Y5AlSe4 (I4/m) was studied in r2SCAN, where its magnetic moment per atom equals 0.00 Bohr magnetons per atom.
Cs2 Se4 W1 (Pnma) was studied in HSE06, where its calculated direct band gap equals 2.26 eV.
Nb1 Ni12 Sb3 (P4/mmm) was studied in r2SCAN, where its ρ$_{calc}$ equals 9.67 g cm⁻³, its energy relative to competing phases equals 38 meV/atom, its cohesive energy equals 4.50 eV/atom and its total density of states (TDOS) at E$_F$ equals 0.63 per eV per atom.
cobalt titanium trioxide (R3c) was studied in r2SCAN+DMFT at 600 K, where its magnetic-ion character at the poorer band edge in DMFT, set to 0 if gapless or if a wide band determines the gap equals 13 %.
B4 Dy1 W1 (Pbam) was studied in GW (G0W0@HSE06) (remark: 4f levels left out), where its calculated bandgap energy equals 0.43 eV.
N3 Sc1 Zr2 (P-3m1) was studied in r2SCAN, where its V/N equals 11.8 Å^3/atom.
Eu2 H6 Mg1 (P-3m1) was studied in r2SCAN, where its bulk modulus B equals 52 GPa.
Within r2SCAN, Ag4TeSe2 (C2/m) is found to have a bulk modulus B of 38 GPa.
Bi2InSe4I (Cmcm) was studied in r2SCAN+rVV10, where its shear modulus equals 15 GPa and its Young's modulus (Y) equals 39 GPa.
Within r2SCAN, Au1 Ni4 Sc1 (F-43m) (remark: the magnetic order is undecided) is found to have a highest magnetic moment on any atom of 0.39 μ_B, a magnetization of 0.19 T, a magnitude of the spin polarisation of the Fermi-level density of states of 63 % and an energy gain of the FM state over the most stable alternative spin configuration of 1.6 meV per magnetic atom.
K3Na(SO4)2 (P-3m1) was studied in HSE06, where its calculated bandgap energy equals 7.46 eV.
Cu1 Gd3 O6 (R-3) was studied in r2SCAN+U, where its calculated bandgap energy equals 1.11 eV.
Sc6SbSe5 (C2/m) was studied in r2SCAN, where its bulk modulus B equals 83 GPa.
The (11-2) surface of Ca2TeO5 (C2/c) was studied in r2SCAN, where its γ$_{surf}$ equals 0.86 J m⁻².
C4 Nb5 Ti1 (C2/m) was studied in r2SCAN, where its formation energy per atom equals -0.66 eV/atom.
Within r2SCAN, Pu1 Sb3 (C2/m) is found to have a formation energy per atom of -0.44 eV/atom.